According to optB88-vdW//rev-vdW-DF2, the reaction CH3CH(CH3)CH3* → CH3CH(CH2)CH3* + H* on Al-terminated θ-CuAl2(001) (remark: the same calculation in rev-vdW-DF2 missed its lab check) has an activation barrier from the adsorbed reactant of 1.52 eV and an energy of the transition state relative to the gas-phase reactant of 1.09 eV.
According to transition-state theory on rev-vdW-DF2//r2SCAN+rVV10, methoxo(methyl)bis(methylcyclopentadienyl)hafnium adsorbed on a full inhibitor layer of (dimethylamino)trimethylsilane (bound by SiMe3(NMe2) → SiC5H14N* + ½ H2; 1.9 per nm²), less one molecule per cell, on bare Ru(0001) (1.57 nm² cell) (remark: not checked against measurements; with estimated vibrations) has a Arrhenius activation energy of molecular desorption (250 °C) of 1.21 eV, a log10 of the rate constant of molecular desorption in s⁻¹ (150 °C) of 6.9, a log10 of the rate constant of molecular desorption in s⁻¹ (250 °C) of 9.7 and a log10 of the rate constant of molecular desorption in s⁻¹ (350 °C) of 11.6.